First-principles data

[r2SCAN meta-GGA] As2CaGa2 in R-3m, +2% [11-20] uniaxial strain (remark: doubtful: so small a gap may close between the k-points): calculated VBM–CBM gap = 0.02 eV
[DFT (PBEsol)] Y in R-3m, at 6 GPa: calculated VBM–CBM gap = 0.00 eV [experimental value: Y (α, P63/mmc) at ambient pressure: band gap = 0 eV (a metal, no gap)]
[SevenNet-0 (machine-learned potential)] MgCNi3 in Pm-3m, at 12 GPa: cell volume per atom = 10.4 Å3/atom
[r2SCAN meta-GGA] BaO3Ta in Pm-3m: density of states within about 0.2 eV of the Fermi energy = 0.230 states/eV per atom